{"compound": "Cd2SSe", "space_group": "P-4m2, tetragonal", "system": "-2.4% equibiaxial strain in (001)", "method": "PBE", "electron effective mass [electron masses]": 0.08}
{"compound": "In2GaAlO6", "space_group": "Cm", "method": "PBE", "electron effective mass [electron masses]": 0.22}
{"compound": "Al5GaN6", "space_group": "P4/mmm, tetragonal", "method": "LDA", "electron effective mass [electron masses]": 0.51}
{"compound": "SnZnO2", "space_group": "P21/m", "method": "r²SCAN+rVV10", "electron effective mass [electron masses]": 0.38}
{"compound": "Ba2ZrSnO6", "space_group": "P4/mmm, tetragonal", "method": "PBEsol", "electron effective mass [electron masses]": 0.31}
{"compound": "Hf2SiN4", "space_group": "Pm, monoclinic", "method": "revTPSS", "remark": "doubtful", "electron effective mass [electron masses]": 0.51}
{"compound": "PbZnSiSe4", "space_group": "I-4, tetragonal", "method": "PBEsol", "electron effective mass [electron masses]": 0.71}
{"compound": "ZrSnSSe3", "space_group": "P3m1, trigonal", "system": "(0001) in-plane biaxial strain of +2.4%, no out-of-plane cell relaxation", "method": "rev-vdW-DF2", "electron effective mass [electron masses]": 0.44}
{"compound": "Cs2SiS4", "space_group": "C2/m, monoclinic", "method": "PBEsol", "electron effective mass [electron masses]": 3.13}
{"compound": "HfTiSi2O8", "space_group": "Pmmm, orthorhombic", "system": "-1.5% equibiaxial strain in (010)", "method": "GLLB-SC", "remark": "doubtful", "electron effective mass [electron masses]": 0.98}
{"compound": "InGaZnO4", "space_group": "R3m, rhombohedral", "experiment": "InGaZnO4 (amorphous): electron mass 0.34 m_e", "method": "AM05", "electron effective mass [electron masses]": 0.19}
{"compound": "HfNb2GeO8", "space_group": "Cm, monoclinic", "method": "AM05", "remark": "doubtful", "electron effective mass [electron masses]": 0.84}
{"compound": "t-Se", "system": "+2.4% equibiaxial strain in (0001)", "method": "PBE+D3(BJ)", "electron effective mass [electron masses]": 0.13}
{"compound": "SrFCl", "space_group": "P4/nmm, tetragonal", "system": "fixed BaFCl cell", "method": "optB88-vdW", "electron effective mass [electron masses]": 0.40}
{"compound": "BaHfTi2O7", "space_group": "Imma, orthorhombic", "method": "r²SCAN+rVV10", "electron effective mass [electron masses]": 0.93}
{"compound": "PbTiO3", "space_group": "Amm2, orthorhombic", "method": "RPBE", "electron effective mass [electron masses]": 1.10}
{"compound": "ScNbO4", "space_group": "P-4m2, tetragonal", "method": "r²SCAN", "remark": "doubtful", "electron effective mass [electron masses]": 0.67}
{"compound": "Sn2BiTaO6", "space_group": "I4/m, tetragonal", "method": "LDA", "electron effective mass [electron masses]": 0.36}
{"compound": "3C-SiC", "space_group": "F-43m, cubic", "system": "-3% equibiaxial strain in (111)", "experiment": "unstrained SiC (zincblende, F-43m): electron mass 0.31 m_e", "method": "GLLB-SC", "electron effective mass [electron masses]": 0.30}
{"compound": "CsPt2S3", "space_group": "R-3m, rhombohedral", "method": "r²SCAN", "electron effective mass [electron masses]": 0.53}
{"compound": "InAlO3", "space_group": "C2/m, monoclinic", "system": "under 4 GPa", "method": "PBE", "electron effective mass [electron masses]": 0.29}
{"compound": "MgCdSnGeO6", "space_group": "R3, rhombohedral", "system": "-2% uniaxial strain parallel to [1-100]", "method": "RPBE", "electron effective mass [electron masses]": 0.24}
{"compound": "Ge4SSe2Te", "space_group": "Pm, monoclinic", "method": "r²SCAN+rVV10", "remark": "doubtful", "electron effective mass [electron masses]": 0.29}
{"compound": "InGaO3", "space_group": "Cm, monoclinic", "system": "+2% strain along the [010] axis, no transverse cell relaxation", "method": "r²SCAN", "electron effective mass [electron masses]": 0.21}
{"compound": "HfZr3O8", "space_group": "C222, orthorhombic", "system": "(100) in-plane biaxial strain of +3%, no out-of-plane cell relaxation", "method": "PBE", "electron effective mass [electron masses]": 0.70}
{"compound": "CsCdClI2", "space_group": "Pmmm, orthorhombic", "system": "(010) in-plane biaxial strain of +1%, no out-of-plane cell relaxation", "method": "PBE", "electron effective mass [electron masses]": 0.27}
{"compound": "Rb4PdPtC4", "space_group": "C2/m, monoclinic", "method": "PBEsol", "remark": "doubtful", "electron effective mass [electron masses]": 0.35}
{"compound": "α-Cs3Sb2Cl9", "space_group": "P321, trigonal", "method": "revPBE+D3(BJ)", "electron effective mass [electron masses]": 0.93}
{"compound": "NaAuC2N2", "space_group": "R-3, rhombohedral", "system": "under 2.5 GPa", "method": "PBEsol", "electron effective mass [electron masses]": 0.10}
{"compound": "SnSi3O8", "space_group": "Fmm2, orthorhombic", "system": "under 1 GPa", "method": "LDA", "electron effective mass [electron masses]": 0.88}
{"compound": "Cs2Sr2Cl3I3", "space_group": "P-4m2, tetragonal", "method": "PBE", "electron effective mass [electron masses]": 0.38}
{"compound": "HfWO5", "space_group": "I4mm", "method": "PBE", "remark": "doubtful", "electron effective mass [electron masses]": 0.45}